When an In atom (bonded to 6 O at 2.12 to 2.22 Å) in non-crystalline In-Zn oxide of metal composition In:Zn = 2:1 (pristine, quenched model 4) is calculated with r²SCAN with semicore states (remark: such values missed their lab check, which had only other elements; a learned potential made the glass), the ¹¹⁵In quadrupole coupling C_Q (eQV_zz/h) is 158 MHz.

When a fluorine substitutional on phosphorus in zinc-blende boron phosphide (off-site F, q = -1, total spin moment 1 μ$_B$) is calculated with PBEsol (partly with r²SCAN force constants) + T-matrix (remark: not checked against measurements; leaves out scattering by the defect's spin or reorientation; from a small supercell, whose images affect the defect strongly), the frequency of the lowest phonon-scattering resonance, sharp or broad, determined from scattering phase shifts is 4.3 THz.

When intact adsorbed HfI4 on bare, distorted (100) surface of cubic TaN (θ = 0.65 nm⁻²) is calculated with r²SCAN on r²SCAN+rVV10 geometries (remark: the thin slab distorts; the surface is metastable, as it has a lower form), the work function with the adsorbate present is 3.65 eV.

We ran harmonic transition-state theory on rev-vdW-DF2 on the reaction Ir(EtCp)(chd)* → Ir(chd)* + (EtCp)* on Ir(111) precovered with 5.0 O per nm² (1.61 nm² cell, chd: 1,3-cyclohexadiene) (remark: this method missed its lab check on clean surfaces' barriers; an adsorbed state may be short-lived; DFT didn't follow the whole path; may be too fast, as any rise to the separated fragments isn't counted) and found that its log10(k$_1$/s⁻¹), forward step, T = 200 °C is 3.1, its log10(k$_1$/s⁻¹), forward step, T = 300 °C is 4.6 and its log10(k$_1$/s⁻¹), forward step, T = 400 °C is 5.6.